DFT results

Formula; System; Method; Remark; Isotropic average Tr(A)/3 of the ⁶⁹Ga hyperfine tensor [MHz]; Principal hyperfine parameter A_ii(⁶⁹Ga), smallest by absolute value [MHz]; Intermediate-magnitude principal value of the ⁶⁹Ga hyperfine tensor [MHz]; ⁶⁹Ga HFC tensor principal value of greatest magnitude [MHz]
Ga2O3 with an amorphous structure; "Ga atom (neighbours O at 1.85, 1.89, 1.95 and 2.32 Å; nearest metal Ga at 2.89 Å; 2.04 Å from the defect) with the most spin in its sphere at an O vacancy holding one H (charge 0; as H on metal; the missing O was bonded to 3 Ga; nearest metals Ga at 1.6 Å, Ga at 2.0 Å, Ga at 2.1 Å, Ga at 3.3 Å and Ga at 3.4 Å)"; DFT (r2SCAN); "not checked against measurements; a learned potential made the glass; this method's Ga and In couplings were 30 to 70% too small in two measured radicals; the isotropic part lacks core polarization; this form is never the stable one in HSE06"; 1823; 1766; 1770; 1932
amorphous InGaZnO4; "Ga atom (neighbours O at 1.81, 1.81 and 1.84 Å; nearest metal Ga at 2.99 Å; 1.78 Å from the defect) at an O vacancy (charge +1; the missing O was bonded to 2 Ga and 1 Zn; nearest metals Ga at 1.7 Å, Ga at 1.8 Å, Zn at 2.0 Å, In at 3.7 Å and Zn at 3.8 Å)"; HSE06 on r2SCAN geometries; "not checked against measurements; a learned potential made the glass; this method's Ga and In couplings were 30 to 70% too small in two measured radicals; the isotropic part lacks core polarization; this form is never the stable one in HSE06"; 743; 703; 705; 822